1. gas-phase dissociation B(OMe)3 → B(OMe)2 + OCH3: B2GP-PLYP-D3(BJ)//ωB97X-D3(BJ) (remark: not checked against measurements) bond strength (BDE, 0 K) 5.72 eV
2. Cl-terminated Si(001)-(2×1), band of the Si-Cl stretch of Cl bonded to Si (one mode per cell) at the reacting site before the step H(g) + Cl* → HCl(g) (at a surface Si atom), cell area 2.4 nm²: r2SCAN+rVV10 avg. bond length (stretching bonds) 2.057 Å, Cartesian force constant of the bonded pair projected onto the bond axis 14.9 eV/Å²
3. amorphous In-Zn oxide (In:Zn = 2:1), In atom (bonded to 6 O; 2.74 Å from the defect) at interstitial H (charge +1; as a hydroxyl; nearest metals Zn at 2.3 Å, In at 2.6 Å, In at 2.7 Å, In at 2.8 Å and In at 2.8 Å): r²SCAN (remark: not checked against measurements; a learned potential made the glass; without the cell's charged background, about 0.2 eV higher per unit of positive charge; with the core hole its sign may differ) initial-state chemical shift of the In 1s binding energy from its mean in the defect-free film -0.02 eV, In 1s binding energy shift without final-state effects, relative to the same atom in the absence of the defect 0.01 eV
4. amorphous In-Ga-Zn oxide (In:Ga:Zn = 1:3:6), O atom (neighbours Ga at 1.82 Å (which has 4 O), Zn at 1.95 Å (4 O), Zn at 1.99 Å (4 O); 2.77 Å from the defect) at an O vacancy (charge +2; the missing O was bonded to 1 In, 2 Ga and 1 Zn; nearest metals Zn at 2.3 Å, In at 2.6 Å, Ga at 2.8 Å, Ga at 2.9 Å and Ga at 3.1 Å): LAK ΔSCF on r2SCAN geometries (remark: not checked against measurements; a learned potential made the glass; without the cell's charged background, about 0.2 eV higher per unit of positive charge) O 1s core-level shift (CLS) from the mean O binding energy in the pristine film 0.17 eV
5. Cl-covered Ru(0001) at a coverage of 1.3 Cl atoms/nm², starting from the clean surface, reaction HCl(g) → Cl(surface) + 1/2 H2(g), 0.76 nm² surface cell: r2SCAN+rVV10 (remark: this method missed its lab check) mean differential reaction energy over the range from zero to this coverage -1.86 eV
6. SnO2 (P42/mnm) with Sb on 3.12% of the Sn sites (8.6×10²⁰ cm⁻³), periodic array of neutral dopants, at the undoped r2SCAN lattice, no spin-orbit coupling: LAK on r2SCAN geometries (remark: not checked against measurements) electron–dopant scattering potential (rms matrix element × cell volume) for states 0.66 Å⁻¹ apart and 1.28 eV from the band edge 120 eV Å³
7. low-density a-InGaZnO₄ (ρ = 5.53 g/cm³), In atom (bonded to 5 O and 1 H; to 6 O without the defect; 1.92 Å from the defect) at an O vacancy holding two H (charge 0; as two H on metals; the missing O was bonded to 2 In and 1 Zn; nearest metals In at 2.0 Å, Zn at 2.1 Å, In at 2.1 Å, Zn at 3.6 Å and Zn at 3.6 Å): r²SCAN (remark: such values missed their lab check, which had only other elements; a learned potential made the glass) C_Q (e²qQ/h) of ¹¹⁵In -125 MHz, asymmetry parameter η of the electric field gradient tensor 0.67
8. the gas-phase dissociation SiCl2(OSiMe3) → SiCl2 + OSiMe3: B2GP-PLYP-D3(BJ)//ωB97X-D3(BJ) (remark: not checked against measurements) bond strength (BDE, 0 K) 4.02 eV
9. the reaction Ta(N(CH3)2)(NH3)* → Ta(NH3)* + N(CH3)2* on N-terminated ε-TaN(10-11): rev-vdW-DF2 (remark: this method missed its lab check) forward barrier E_a,fwd, referenced to the adsorbed reactant 0.86 eV
10. Si-site-doped SiGe (F-43m) with 2.2×10²⁰ Sn atoms per cm³ (0.926% of that sublattice), chemically ordered alloy, periodic neutral impurities, r2SCAN lattice of the undoped host, spin-orbit coupling neglected: LAK on r2SCAN geometries (remark: not checked against measurements) VBM shift upon doping, with host-core alignment 0.011 eV, VBM spectral weight 99 %, atom-projected weight of Sn at the valence band edge E_V 1.1 %, E_C(doped) − E_C(undoped) with the host cores aligned 0.000 eV, CBM spectral weight 100 %, CBM weight on Sn 0.6 %
11. the reaction C2H4* → 2 CH2* on Si-terminated C54-TiSi2(111): harmonic transition-state theory on optB88-vdW//rev-vdW-DF2 (remark: the same calculation in rev-vdW-DF2 missed its lab check on barriers) log10 of the rate constant of the forward reaction in s⁻¹ at 200 °C 1.2, log10 of the rate constant of the forward reaction in s⁻¹ at 300 °C 3.3, log10 of the rate constant of the forward reaction in s⁻¹ at 400 °C 4.9, log₁₀(k_−1/s⁻¹), reverse step, per site with θ = 1 for each reacting adsorbate, T = 300 °C 4.9, reactive sticking coefficient at 300 °C (log10) -7.3
12. Sb adatom on a free-standing 1T-ZrS₂ monolayer with a nearest-neighbour S divacancy across the layer, one vacancy in the top and one in the bottom face, as adsorbed, periodic sheet model with 46 atoms: HSE06+rVV10 on r2SCAN+rVV10 geometries (remark: the spin state depends on the k-mesh) HOMO energy relative to the vacuum level on the atom's side -5.39 eV, absolute LUMO level on the vacuum scale, atom side -5.04 eV
13. adsorbed CH₂C(O)CHC(CH₂)O on Rh(111) with preadsorbed CO at 6.0 per nm², surface cell area 1.01 nm²: r2SCAN+rVV10//rev-vdW-DF2 (remark: the same calculation in rev-vdW-DF2 missed its lab check on clean surfaces; the slab's lower magnetic state isn't used) ΔE_f (vs. CH₄(g), H₂O(g), H₂(g)) 5.04 eV, change in adsorption energy relative to the clean surface (positive = weaker binding) 0.27 eV
14. amorphous Si₃N₄ functionalized with NH₂ (4.3/nm²) and NH (4.3/nm²), etch step (*N)3SiF + HF(g) + H2O(g) → (*N)2SiF2 + *NH + H2O(g) (HF breaking the Si-N back bond, with H2O as the proton's relay), reacting Si: initial d(Si-F) = 1.61 Å, d(Si-N) = 1.74, 1.74, 1.75 Å, 1.74 Å bond broken, 1.16 nm² supercell: transition-state theory on HSE06-D3(BJ)//r2SCAN+rVV10 with a CCSD(T) cluster correction (remark: r2SCAN+rVV10 missed its lab check on barriers; a lower path may exist; its edge-sharing tetrahedra may be unusually reactive; one patch of a glass that a learned potential made; one site of one small amorphous model; the surface is metastable, as it has a lower form) log₁₀ of the surface reaction rate constant k (s⁻¹) from the adsorbed state at 25 °C -22.6, log₁₀ of the surface reaction rate constant k (s⁻¹) from the adsorbed state at 250 °C -7.4, log₁₀ of the surface reaction rate constant k (s⁻¹) from the adsorbed state at 600 °C 0.7
15. gas-phase ion-pair formation e⁻ + GaMe(SiMe3) → Ga(SiMe3)⁺ + CH3⁻ + e⁻: ωB97M-V//ωB97X-D3(BJ) (remark: not checked against measurements) minimum energy thermochemically required for the reaction at 0 K 8.22 eV
16. gas-phase dissociative ionization e⁻ + SnH2Me → SnHMe + H⁺ + 2 e⁻: ωB97M-V//ωB97X-D3(BJ) (remark: not checked against measurements) minimum energy thermochemically required for the reaction at 0 K 15.46 eV
17. gaseous OsF4, name: osmium tetrafluoride: ωB97M-V//ωB97X-D3(BJ) (remark: not checked against measurements; a ground state's spin is unsure) vertical ionization energy 11.75 eV, adiabatic IP 11.33 eV, EA_v 3.97 eV, adiabatic electron affinity EA_ad 4.09 eV
18. isolated neutral Be–Tc atom pair, lowest electronic state found, classical scattering, repulsive part of the potential, vs. center-of-mass energy: scalar-relativistic ωB97M-V (remark: not checked against measurements) cross section for momentum transfer at an energy of 100 eV 2.17 Å², cross section for momentum transfer at an energy of 300 eV 1.19 Å², cross section for momentum transfer at an energy of 1000 eV 0.533 Å², cross section for momentum transfer at an energy of 3000 eV 0.220 Å²
19. rutile SnO₂, Ga(Sn) center: HSE06 (remark: a charge may not be stable; the host's gap may be too narrow; not checked against measurements) (0/-) thermodynamic transition level above the valence band edge 0.70 eV, (0/-) thermodynamic transition level below the conduction band edge 2.16 eV
20. adsorbate-free α-Al₂O₃(0001), ligand transfer O* + Hhfac → O-H* + hfac*, which hands hfac to a top Al atom (originally bonded to 3 O), 1.37 nm² surface cell: r2SCAN+rVV10 (remark: not checked against measurements; a barrierless path may exist; a higher saddle may lie on the way; a lower path may exist; the saddle covers only a later part of the step; the saddle may be that of another motion) barrier height measured from the initial state of the reaction path 0.68 eV, transition-state energy relative to the separated reactants -2.25 eV, max_(i<j) (E_j − E_i) along the reaction path 0.68 eV
21. the reaction BH3* → BH2* + H* on Mo(110) precovered with 1.7 (CH3)3CN per nm², 1.75 nm² cell: optB88-vdW//rev-vdW-DF2 (remark: the same calculation in rev-vdW-DF2 missed its lab check on clean surfaces' barriers) forward barrier E_a,fwd, referenced to the adsorbed reactant 0.36 eV, reverse barrier referenced to the products adsorbed separately 0.62 eV
22. EtI adsorbed on 4H-SiC(0001), with one OH on each top Si atom, undissociated, 1.02 molecules/nm²: ωB97M-V//r2SCAN+rVV10 (remark: not checked against measurements; an idealized termination) adsorption energy (negative if bound) -0.41 eV
23. monoclinic ZrO2 (P21/c), La on Zr's site, charge -1, atom: Zr with 7 O at 1.98 to 2.27 Å, 4.0 Å from the defect: r²SCAN net Bader charge on Zr in the ground state 2.64 e, change in Zr Bader charge relative to the perfect crystal -0.02 e
24. N migration at W(110) (toward the bulk), 5.3 at./nm² of adsorbed N (3 per simulation cell), weakest-bound atom migrating from the shallower (≤ 2.15 Å) to the deeper (2.15–4.3 Å) subsurface region, most stable site in each, others as surface spectators: r2SCAN+rVV10 + harmonic transition-state theory on rescaled rev-vdW-DF2 geometries and vibrations (remark: not checked against measurements) lg(k/s⁻¹) at 200 °C -11.8, lg(k/s⁻¹) at 300 °C -7.5, lg(k/s⁻¹) at 400 °C -4.5
25. amorphous SiO₂ surface bearing 4.1 OH groups per nm², HfCl4 adsorbed on a full inhibitor layer of trimethoxy(phenyl)silane (bound by SiPh(OMe)3 + H* → SiC8H11O2* + CH4O; 2.1 per nm²), 1.45 nm² supercell: transition-state theory on r2SCAN+rVV10 (remark: not checked against measurements; one patch of a glass that a learned potential made; the slab has a lower form; with estimated vibrations) activation energy for molecular desorption from the Arrhenius equation at 250 °C 1.47 eV, log10 of the prefactor of molecular desorption in s⁻¹ at 250 °C 18.8, common logarithm of k_des in s⁻¹ for the molecularly adsorbed species leaving intact at 150 °C 1.3, common logarithm of k_des in s⁻¹ for the molecularly adsorbed species leaving intact at 250 °C 4.6, common logarithm of k_des in s⁻¹ for the molecularly adsorbed species leaving intact at 350 °C 6.9
26. cubic ScAl (Pm3̄m, cubic), v(Sc) center: PBEsol + dilute-defect thermodynamics (remark: the same calculation in r2SCAN missed its lab check on diffusion in compounds) effective defect formation energy E_f,eff from the local Arrhenius slope of concentration at 300 °C, stoichiometric compound 0.78 eV, effective formation energy at 300 °C with 0.2 at.% excess Al 0.28 eV, effective formation energy at 300 °C with 0.2 at.% excess Sc 1.25 eV
27. isolated neutral I–Ta atom pair, lowest-energy state found, classical scattering from the repulsive branch, Ta incident on I at rest, as a function of laboratory energy: scalar-relativistic r2SCAN (remark: not checked against measurements) nuclear stopping cross-section S_n(E) at E = 243 eV 688 eV Å², nuclear stopping cross-section S_n(E) at E = 728 eV 1320 eV Å², nuclear stopping cross-section S_n(E) at E = 2426 eV 2480 eV Å², nuclear stopping cross-section S_n(E) at E = 7278 eV 4180 eV Å²
28. PO adsorbate on Ir(111): r2SCAN+rVV10//rev-vdW-DF2 (remark: the same calculation in rev-vdW-DF2 missed its lab check) ΔE_f (vs. H₂O(g), PH₃(g), H₂(g)) -2.45 eV
29. amorphous In2O3, O atom (bonded to 5 In; to 4 In without the defect; 3.39 Å from the defect) at an O vacancy (charge +2; the missing O was bonded to 4 In; nearest metals In at 1.9 Å, In at 2.3 Å, In at 2.6 Å, In at 2.8 Å and In at 3.0 Å): r²SCAN (remark: not checked against measurements; a learned potential made the glass; without the cell's charged background, about 0.2 eV higher per unit of positive charge; with the core hole its sign may differ) initial-state chemical shift of the O 1s binding energy from its mean in the defect-free film 0.19 eV, O 1s binding energy shift without final-state effects, relative to the same atom in the absence of the defect 0.15 eV
30. ruthenium interstitial in amorphous Ni₅₀Ta₅₀, inserted into the largest voids, then relaxed, average over sites: PBEsol on r2SCAN geometries (remark: the same calculation in r2SCAN missed its lab check; a learned potential made the glass; single hops understate the barrier to diffusion) minimum migration energy for one hop 1.38 eV
31. PF₂ surface species on a Mo₃Si(110) slab with silicon termination: RPBE//rev-vdW-DF2 (remark: the same calculation in rev-vdW-DF2 missed its lab check) ΔE_f (vs. HF(g), PH₃(g), H₂(g)) -1.07 eV
32. Zr (P63/mmc), slip by 1/3[-12-10] on (10-11): RPBE on r2SCAN geometries (remark: not checked against measurements) unstable stacking-fault energy, relaxed only along the normal 632 mJ/m²